First-principles data

fluorine-passivated germanium (111) surface, reaction H(g) + F* → HF(g) (abstraction by a radical) at a surface Ge atom, 1.25 nm² surface cell
functional: rev-vdW-DF2//r²SCAN+rVV10
remark: not checked against measurements
overall reaction energy, from separated reactants to separated products: -1.98 eV

reaction Ru(dmbd)(CO)3* + O* → Ru(CH3C(CH)C(CH2)CH3)(CO)3* + OH* on Ru(0001), dmbd: 2,3-dimethylbutadiene
functional: rev-vdW-DF2
remark: this method puts whole depositions too far uphill; a ligand is bound by another atom than usual
reaction energy for separately adsorbed reactants and products: 0.40 eV

amorphous Si3N4 with 4.3 NH2 and 4.3 NH per nm², reaction N-H* + MoCl5 → N-MoCl4* + HCl at a full inhibitor layer of 1,2-ethanedithiol (bound by ethanedithiol + NH2* → C2H5S2* + NH3; 3.4 per nm²), less one molecule per cell,, 1.16 nm² cell
functional: HSE06-D3(BJ)//r²SCAN+rVV10
remark: not checked against measurements; its edge-sharing tetrahedra may be unusually reactive; one patch of a glass that a learned potential made; the reference layer relaxed to a lower form; the separated products may be too high; the slab has a lower form
energy of the separated products relative to the separated reactants: -0.26 eV

the reaction SiH2Cl2* → SiH2Cl* + Cl* on Ni/Si-terminated NiSi(111) precovered with 1.9 acac per nm², 1.54 nm² cell, acac: acetylacetonate
functional: RPBE//rev-vdW-DF2
remark: not checked against measurements
reaction energy for separately adsorbed reactants and products: -1.04 eV

Mo(110) with a terrace F coverage of 3.6 nm⁻², etch step *MoF2 + *F → MoF3(g) (the Mo is an adatom, and takes F from the terrace), 1.12 nm² surface cell
functional: r²SCAN+rVV10
remark: not checked against measurements; the open-shell product is less sure
overall reaction energy to the desorbed products: 4.89 eV

Si(100)-(2×1):F with one F on each dimer atom, etch step (*Si)2(*SiF)Si• + F2(g) → (*Si)2(*SiF)SiF + F(g) (the dangling bond taking F from F2), 1.18 nm² surface cell
functional: r²SCAN+rVV10
remark: not checked against measurements; other bonds change too; the path was followed in a higher electronic state
reaction energy to the adsorbed products, referenced to the separated reactants, excluding desorption: -7.78 eV
ΔE_des of the gaseous product: 3.74 eV

the reaction Rh(CH2CHCHCH2)* + O* → Rh(CH2CHCCH2)* + OH* on Rh(211)
functional: optB88-vdW//rev-vdW-DF2
remark: this method puts whole depositions too far uphill
reaction energy for separately adsorbed reactants and products: 0.08 eV

otherwise H-covered Ge(001)-2×1, with one B atom as the first atom's partner in its dimer, reaction Cl* + H* → HCl(g) (recombinative desorption) at neighbouring atoms of two dimers in one row (Ge-Cl and Ge-H), no H on B, 2.56 nm² cell
functional: rev-vdW-DF2//r²SCAN+rVV10
remark: not checked against measurements
reaction energy ΔEr to the isolated products: 1.77 eV

bond scission of adsorbed CFO that gives CO* and F* on iridium (111)
functional: optB88-vdW//rev-vdW-DF2
remark: not checked against measurements
reaction energy for separately adsorbed reactants and products: -0.73 eV

OH-terminated wz-CoO(0001), 5.7 bridge-bonded OH per nm², a model for cobalt's native oxide, reaction HfCl4 → HfCl3* + Cl* at a full inhibitor layer of acetic acid (bound by AcOH + OH* → C2H3O2* + H2O; 5.7 per nm²), less one molecule per cell,, 1.40 nm² supercell
functional: rev-vdW-DF2//r²SCAN+rVV10
remark: not checked against measurements; other bonds change too; this method nearly closes the oxide's gap
energy change of reaction from isolated reactants to adsorbed products: -1.34 eV

loss of one H atom from adsorbed Co(CH2CHCH2)(CO)3 to the Co/Si-terminated CoSi(100) surface, leaving Co(CH2CHCH)(CO)3* and H*
functional: optB88-vdW//rev-vdW-DF2
remark: this method puts whole depositions too far uphill
reaction energy for separately adsorbed reactants and products: -0.21 eV

bond scission of adsorbed CH3CH that gives CH2CH* and H* on platinum (111)
functional: rev-vdW-DF2
remark: not checked against measurements
reaction energy for separately adsorbed reactants and products: -0.23 eV

clean Cu(111), reaction AlMe3 → C3H8Al* + H* (by C-H scission; AlMe3 = trimethylaluminium), 0.88 nm² supercell
functional: RPBE//r²SCAN+rVV10
remark: not checked against measurements
energy change of reaction from isolated reactants to adsorbed products: 0.83 eV

surface reaction NH3_ads + Br_ads → NH2_ads + HBr_ads on Al-terminated Al3Ta(110)
functional: rev-vdW-DF2
remark: not checked against measurements
reaction energy for separately adsorbed reactants and products: 1.08 eV

CH3CHCH* → CH3CCH* + H* on the Mo/Si-terminated (110) surface of tetragonal MoSi2
functional: r²SCAN+rVV10//rev-vdW-DF2
remark: not checked against measurements
reaction energy for separately adsorbed reactants and products: -0.46 eV

amorphous HfO2 with 6.7 OH per nm², reaction [C6H6N]* + MoCl5 → Cl* + [C6H6N]MoCl4 at a full inhibitor layer of aniline (bound by aniline + OH* → C6H6N* + H2O; 4.2 per nm²), 1.19 nm² cell
functional: rev-vdW-DF2//r²SCAN+rVV10
remark: not checked against measurements; one patch of a glass that a learned potential made
energy change of reaction from isolated reactants to adsorbed products: -1.68 eV

clean (100) surface of TiN, reaction benzotriazole → C6H4N3* + H* (by N-H scission, with the H going to the surface's N), 1.16 nm² supercell
functional: r²SCAN+rVV10
remark: not checked against measurements
energy change of reaction from isolated reactants to adsorbed products: -1.62 eV

C2H5* → CH3* + CH2* on the Sc/Si-terminated ScSi(010) surface (lattice parameters c < a < b)
functional: optB88-vdW//rev-vdW-DF2
remark: not checked against measurements; the program warned about an electronic state
reaction energy for separately adsorbed reactants and products: 0.60 eV

a-SiO2 with a surface OH coverage of 4.1 per nm², reaction O-H* + GeCl4 → O-GeCl3* + HCl, 1.45 nm² supercell
functional: ωB97M-V//r²SCAN+rVV10
remark: not checked against measurements; one patch of a glass that a learned potential made; the slab has a lower form
energy change of reaction from isolated reactants to adsorbed products: -0.22 eV
energy of the separated products relative to the separated reactants: 0.09 eV
energy required to desorb the gaseous product: 0.32 eV

amorphous WO3 with 4.1 OH per nm² (a model of tungsten's native oxide), carrying the product of O-H* + MoO2Cl2 → O-MoO2Cl* + HCl, reaction MoO2Cl* + H2 → (MoO2Cl·H2)* (with its H-H bond parted), 1.46 nm² supercell
functional: optB88-vdW//r²SCAN+rVV10
remark: not checked against measurements; one patch of a glass that a learned potential made; the path was followed in a higher electronic state; the precursor's own reaction is doubtful
energy change of reaction from isolated reactants to adsorbed products: 0.08 eV

the reaction CH2NH2* → CH2NH* + H* on Si-terminated C54-TiSi2(111)
functional: rev-vdW-DF2
remark: not checked against measurements
reaction energy for separately adsorbed reactants and products: -0.29 eV

clean W(110), reaction triazole → C2H3N3* (with its ring open; triazole = 1,2,4-triazole), 1.13 nm² supercell
functional: RPBE//r²SCAN+rVV10
remark: not checked against measurements
annealed-surface reaction energy, separated reactants to adsorbed products: -3.09 eV

scission of SiF3I* into SiF3* and I* on Si-terminated MnP-type RhSi(011) (cell axes ordered b < a < c)
functional: rev-vdW-DF2
remark: not checked against measurements
reaction energy for separately adsorbed reactants and products: -1.37 eV

CH3CH2C* dissociation to CH3CHC* + H* on the (110) face of the γ phase of TiAl, Al-terminated
functional: rev-vdW-DF2
remark: not checked against measurements
reaction energy for separately adsorbed reactants and products: -0.03 eV

monoclinic ZrO2(-111), hydroxylated (4.5 bridging OH per nm²), reaction O-H* + Hf(NMe2)4 → O-Hf(NMe2)3* + HNMe2 (Hf(NMe2)4 = tetrakis(dimethylamido)hafnium) at a full inhibitor layer of butylphosphonic acid (bound by BuPO3H2 + OH* → PC4H10O3* + H2O; 4.5 per nm²), less one molecule per cell,, 1.33 nm² supercell
functional: r²SCAN+rVV10
remark: not checked against measurements; the reference layer relaxed to a lower form; the separated products may be too high
energy of the separated products relative to the separated reactants: 0.66 eV

loss of one N atom from adsorbed CCN to the Al/Rh-terminated RhAl(110) surface, leaving C2* and N*
functional: optB88-vdW//rev-vdW-DF2
remark: not checked against measurements
reaction energy for separately adsorbed reactants and products: -0.10 eV

reaction CH2CH* → CH2* + CH* on Ru/Si-terminated CsCl-type RuSi(110)
functional: optB88-vdW//rev-vdW-DF2
remark: not checked against measurements
reaction energy for separately adsorbed reactants and products: 0.90 eV

bond scission of adsorbed CH2C that gives CHC* and H* on cobalt (0001)
functional: optB88-vdW//rev-vdW-DF2
remark: not checked against measurements
reaction energy for separately adsorbed reactants and products: -0.10 eV

Si0.5Ge0.5(100)-(2×1) with its dimer atoms each bearing one H, etch step F2(g) → F (on a further Si) + F (on its neighbour Si), with the surface's Si-Si and Ge-Si parted (the first reaction of F2 near the Ge-Si back bond of (*Si)2(*SiH)GeH), 1.22 nm² cell, Si site starting with 2.36, 2.36 and 2.39 Å bonds to Si and one 2.41 Å bond to Ge
functional: rev-vdW-DF2//r²SCAN+rVV10
remark: not checked against measurements; its electronic state is in doubt; one random arrangement of the alloy
energy of reaction, separated reactants to product: -5.14 eV

the reaction Mo(NH2)(PF3)3* → Mo(NH)(PF3)3* + H* on Mo/N-terminated β-Mo2N(001)
functional: optB88-vdW//rev-vdW-DF2
remark: this method puts whole depositions too far uphill
reaction energy for separately adsorbed reactants and products: 0.39 eV